Simulation summary

Crystal  Space group  Case  Theory  Remark  Result
WNi3  Pm-3m  -  revTPSS  -  average DOS within approximately ±0.2 eV of the Fermi level 1.371 states/eV per atom; mean Fermi velocity ⟨vF⟩ 1.864 10⁵ m/s; spin polarization around the Fermi energy 48.87 %; largest on-site spin moment 0.682 Bohr magnetons
rhombohedral TaWVC3  #146  -  PET-OMAD-S (machine-learned potential)  -  formation energy per atom -0.3 eV/atom
cubic Hf4C  #221  -  r2SCAN  without LO-TO splitting  top zone-centre optical mode 510 cm^-1
tetragonal TaWGeSi3  #99  +1.6% biaxial strain in the (100) plane  r2SCAN+SOC  -  average DOS within approximately ±0.2 eV of the Fermi level 0.226 states/eV per atom